Simulation summary

At the SOGGA level, the (110) surface of Nb4W3Mo4 (C2/m) (13.3 Å film) shows a density of states within about 0.2 eV of the Fermi level of 0.719 states/eV per atom.
At the LAK level, the point defect Co<sub>Cu</sub> in CuAl<sub>6</sub> (I4/mmm) (site fraction 1/5) shows a density of states within about 0.4 eV of the Fermi level of 0.318 states/eV per atom.
According to SevenNet-l3i5 (machine-learned potential), the point defect Sb<sub>Si</sub> in ThSi2-type yttrium disilicide (I4<sub>1</sub>/amd) (site fraction 1/36) has a substitution energy of 0.37 eV.
At the HISS+SOC level, LiLuSTe (P3m1) shows a computed band gap of 2.48 eV.
According to HSE06 hybrid DFT, the (100) surface of SnGe2Si2 (C2/m) (10.1 Å film, hydrogen-capped) has a distance between the film's outermost nuclei other than H of 8.066 Å and a shortest distance between two atoms other than H of 2.393 Å.
At the r2SCAN meta-GGA level, a (110) thin film of Mn<sub>2</sub>Fe<sub>3</sub>Co<sub>2</sub> (film thickness ~11 Å, plane indexed on the ordered lattice, Pd replacing the outermost Co atoms) shows a computed band gap of 0.00 eV.
At the HSE06 hybrid DFT level, a vanadium substitutional on aluminum (site 1 of 3) in h-TiAl<sub>2</sub> (site fraction 1/24) shows a density of states within about 0.4 eV of the Fermi level of 0.355 states/eV per atom, a spin polarisation near the Fermi level of -2.32 % and a largest spin moment on one atom of 2.095 μB.
According to SevenNet-0 (machine-learned potential), the (100) surface of TaCo3 (I4/mmm) (5.4 Å film) has a surface energy of 2.41 J/m².
At the PET-OMAD-S+D3(BJ) (machine-learned potential) level, a (11-20)-oriented Li<sub>4</sub>SrAs<sub>2</sub> surface (R-3m) (4.4 Å slab) shows a surface energy of 1.05 J/m².
According to DFT (PBEsol), a (110)-oriented Mg<sub>4</sub>MnPd<sub>5</sub> surface (P4/mmm) (6.4 Å slab) (remark: not the ground state) has a computed band gap of 0.00 eV.
According to SevenNet-l3i5 (machine-learned potential), ScTi3Co6Ni2 (R3m) has an energy of formation of -0.37 eV per atom.
At the HSE06 hybrid DFT level, a (001)-oriented HfCoSi<sub>2</sub> surface (Cmcm) (3.9 Å slab) shows a computed band gap of 0.00 eV.
At the DFT (PBEsol) level, Rh<sub>4</sub>CuNiAl<sub>6</sub> (C2/m) shows an energy of formation of -0.85 eV per atom.
At the r2SCAN+D3(BJ) level, TiSnSSe<sub>3</sub> (Cm) shows a lattice constant a of 13.79 Å, a lattice constant b of 3.625 Å, a lattice constant c of 12.94 Å, a density of 5.082 g/cm³, a mean distance to the nearest neighbour of 2.551 Å and a β of the conventional cell of 118.3 °.
According to HSE06 hybrid DFT, the point defect Sb<sub>Au</sub> (q = 0) (next to 5 Sb and 1 Sn) in Au<sub>3</sub>SnSb<sub>2</sub> (I4/mmm) (30-atom supercell) has a density of states within about 0.4 eV of the Fermi level of 0.367 states/eV per atom.
At the r2SCAN+rVV10 level, Rb2NaCrF6 (Fm-3m) shows a net moment of 0.30 μB per atom.
At the DFT (PBEsol) level, Ru4IrPtNi2Al8 (Fmm2) shows a volume of 13.0 Å³ per atom.
At the DFT (PBEsol) level, BaAgZn<sub>2</sub> (R-3m) shows an elastic Debye temperature of 174.2 K.
At the r2SCAN+rVV10+SOC level, the point defect Cu<sub>i</sub> (q = 0) in TaW<sub>3</sub>S<sub>5</sub>Se<sub>3</sub> (P3m1) (36-atom supercell) shows a density of states within about 0.4 eV of the Fermi level of 0.196 states/eV per atom.
At the r2SCAN meta-GGA level, the (11-20) surface of NaYSSe (R3m) (6.0 Å film) shows an electron affinity of 2.81 eV.
According to r2SCAN+rVV10, the point defect Pt<sub>Pd</sub> in PdAuIn<sub>2</sub> (P4/mmm) (site fraction 1/8) has a substitution energy of 0.19 eV.
According to r2SCAN+D3(BJ), In substituting for Mo in NbMoS2Se2 (P-6m2) (1 in 4) (remark: doubtful: the cells may differ in a second way, such as a distortion that only some of them made, so their differences needn't come from the stated change) has a density of states within about 0.4 eV of the Fermi level of 0.633 states/eV per atom.
According to HSE06 hybrid DFT, a (100) thin film of LuZnSn<sub>2</sub> (t ≈ 8 Å, outermost Lu atoms replaced with Y) has a work function of 3.81 eV.
At the HSE06 hybrid DFT level, a neutral Si vacancy (site 2 of 5) in GeSi5 (P-6m2) (48-atom cell, Ge-rich) (remark: doubtful: it includes the strain energy of another functional's geometry) shows a defect formation energy of 2.96 eV.